{"compound": "Ga₇AsSb₆", "space_group": "#44", "system": "substitutional Ge on the Ga site (site 3 of 4), 1 in every 14 substituted", "method": "DFT-r2SCAN", "lattice constant a [Å]": 4.316, "lattice constant b [Å]": 30.14, "lattice constant c [Å]": 6.075, "mean distance from the doped site to its 4 nearest neighbours [Å]": 2.694, "change in volume per atom [%]": 1.174}
{"compound": "intermetallic MnFe₂Co", "space_group": "#187", "method": "DFT-PBEsol", "lattice constant a [Å]": 2.440, "lattice constant c [Å]": 7.764, "density [g/cm³]": 9.358, "mean distance to the nearest neighbour [Å]": 2.388, "shortest distance between two atoms [Å]": 2.378}
{"compound": "Co8N", "space_group": "Fm-3m", "system": "O substituting for N, 1 in 4", "method": "DFT-r2SCAN", "lattice constant a [Å]": 7.194, "mean distance from the doped site to its 6 nearest neighbours [Å]": 1.936, "change in volume per atom [%]": 0.903}
{"compound": "Cu3AsS4", "space_group": "Pmn21", "system": "Bi substituting for As, 1 in 4", "method": "DFT-r2SCAN", "lattice constant a [Å]": 7.450, "lattice constant b [Å]": 6.466, "lattice constant c [Å]": 6.190, "mean distance from the doped site to its 4 nearest neighbours [Å]": 2.580, "change in volume per atom [%]": 2.997}
{"compound": "intermetallic Au₂SnBi", "space_group": "#187", "system": "substitutional Pb on the Bi site, 1 in every 8 substituted", "method": "DFT-r2SCAN", "lattice constant a [Å]": 4.481, "lattice constant c [Å]": 5.636, "mean distance from the doped site to its 6 nearest neighbours [Å]": 2.960, "change in volume per atom [%]": -0.075}
{"compound": "YNi3Tl2", "space_group": "Cmmm", "method": "DFT-r2SCAN", "lattice constant a [Å]": 5.807, "lattice constant b [Å]": 8.852, "lattice constant c [Å]": 4.171, "density [g/cm³]": 10.44, "mean distance to the nearest neighbour [Å]": 2.626, "mean distance from Tl to its 8 nearest neighbours [Å]": 2.746}
{"compound": "Eu₃B₂O₆", "space_group": "#167", "system": "substitutional Be on the B site, 1 in every 8 substituted", "method": "DFT-PBEsol", "lattice constant a [Å]": 8.942, "lattice constant c [Å]": 12.19, "mean distance from the doped site to its 3 nearest neighbours [Å]": 1.555, "change in volume per atom [%]": -0.500}
{"compound": "CdAg₄Ge₂S₇", "space_group": "#9", "system": "substitutional Sn on the Ge site (site 2 of 2), 1 in every 4 substituted", "method": "DFT-r2SCAN", "lattice constant a [Å]": 17.69, "lattice constant b [Å]": 6.899, "lattice constant c [Å]": 10.62, "mean distance from the doped site to its 4 nearest neighbours [Å]": 2.417, "change in volume per atom [%]": 1.923}
{"compound": "Ba2CaMg3", "space_group": "P4/mmm", "system": "Zr substituting for Ca, 11.1% Zr", "method": "DFT-r2SCAN", "lattice constant a [Å]": 4.185, "lattice constant c [Å]": 12.89, "mean distance from the doped site to its 8 nearest neighbours [Å]": 3.134, "change in volume per atom [%]": -1.473}
{"compound": "ZnCu₂GeTe₄", "space_group": "#121", "experiment": "a = 5.954 Å (reported as stannite, Cu/Zn disorder likely, X-ray diffraction)", "method": "DFT-r2SCAN", "lattice constant a [Å]": 6.033, "lattice constant c [Å]": 11.96}
{"compound": "intermetallic CoPd", "system": "thin (10-10)-oriented layer, t_film ≈ 9 Å, surface ∥ parent {211}_cubic", "method": "DFT-PBEsol", "lattice constant a [Å]": 2.634, "lattice constant b [Å]": 12.70, "mean distance to the nearest neighbour [Å]": 2.475, "height between the outermost atoms [Å]": 8.415}
{"compound": "intermetallic Ti₄VGa₃", "space_group": "#140", "method": "DFT-r2SCAN", "remark": "doubtful", "lattice constant a [Å]": 10.04, "lattice constant c [Å]": 5.003, "density [g/cm³]": 5.949, "mean distance to the nearest neighbour [Å]": 2.605, "shortest distance between two atoms [Å]": 2.501}
{"compound": "intermetallic CaRu₄Sn₆", "space_group": "#121", "system": "substitutional Ga on the Sn site (site 1 of 2), 1 in every 18 substituted", "method": "DFT-r2SCAN", "lattice constant a [Å]": 6.853, "lattice constant c [Å]": 9.857, "mean distance from the doped site to its 4 nearest neighbours [Å]": 2.636, "change in volume per atom [%]": -0.849}
{"compound": "intermetallic ZrIrPt₂", "space_group": "#123", "method": "DFT-r2SCAN", "lattice constant a [Å]": 3.968, "lattice constant c [Å]": 4.050}
{"compound": "CdHgS2", "space_group": "R3m", "system": "Al substituting for Hg, 1 in 7", "method": "DFT-r2SCAN", "lattice constant a [Å]": 4.178, "lattice constant c [Å]": 20.30, "mean distance from the doped site to its 4 nearest neighbours [Å]": 2.281, "change in volume per atom [%]": -0.958}
{"compound": "Hf₃Se₄Te₂", "space_group": "#12", "method": "r2SCAN+D3(BJ)", "lattice constant a [Å]": 14.71, "lattice constant b [Å]": 3.831, "lattice constant c [Å]": 9.156}
{"compound": "intermetallic Ca₅Bi₃", "space_group": "#193", "system": "substitutional Ge on the Bi site, 1 in every 12 substituted", "method": "DFT-r2SCAN", "lattice constant a [Å]": 9.194, "lattice constant c [Å]": 7.063, "mean distance from the doped site to its 11 nearest neighbours [Å]": 3.425, "change in volume per atom [%]": -1.062}
{"compound": "Ru₃Sc₃BP₂", "space_group": "#189", "method": "DFT-r2SCAN", "lattice constant a [Å]": 6.565, "lattice constant c [Å]": 3.402}
{"compound": "β-MoZnO₄", "system": "substitutional Zr on the Mo site, 1 in every 4 substituted", "method": "DFT-r2SCAN", "lattice constant a [Å]": 4.692, "lattice constant b [Å]": 5.706, "lattice constant c [Å]": 4.949, "mean distance from the doped site to its 4 nearest neighbours [Å]": 2.026, "change in volume per atom [%]": 1.344}
{"compound": "PdPt2NiGe2", "space_group": "P3m1", "system": "Ir substituting for Pt (next to 4 Ge, 3 Pd and 3 Pt), 1 in 12", "method": "DFT-r2SCAN", "lattice constant a [Å]": 4.003, "lattice constant c [Å]": 6.491, "mean distance from the doped site to its 10 nearest neighbours [Å]": 2.732, "change in volume per atom [%]": -0.229}
{"compound": "RhPt", "space_group": "I41/amd", "method": "DFT-r2SCAN", "lattice constant a [Å]": 3.867, "lattice constant c [Å]": 7.756}
{"compound": "intermetallic La₂YPt₄Ga₃", "space_group": "#21", "system": "substitutional Pb on the Ga site (8-fold site), 1 in every 9 substituted", "method": "DFT-PBEsol", "lattice constant a [Å]": 6.069, "lattice constant b [Å]": 6.087, "lattice constant c [Å]": 11.22, "mean distance from the doped site to its 8 nearest neighbours [Å]": 3.015, "change in volume per atom [%]": 1.921}
{"compound": "FeAl₃Si₂ (iron aluminum silicide)", "space_group": "#60", "system": "substitutional Sb on the Si site, 1 in every 8 substituted", "method": "DFT-r2SCAN", "lattice constant a [Å]": 6.082, "lattice constant b [Å]": 6.080, "lattice constant c [Å]": 9.540, "mean distance from the doped site to its 9 nearest neighbours [Å]": 2.760, "change in volume per atom [%]": 3.373}
{"compound": "HfRhNiZn", "space_group": "I-4m2", "system": "Mo substituting for Hf, 1 in 8", "method": "DFT-r2SCAN", "lattice constant a [Å]": 4.011, "lattice constant c [Å]": 7.087, "mean distance from the doped site to its 12 nearest neighbours [Å]": 2.673, "change in volume per atom [%]": -1.078}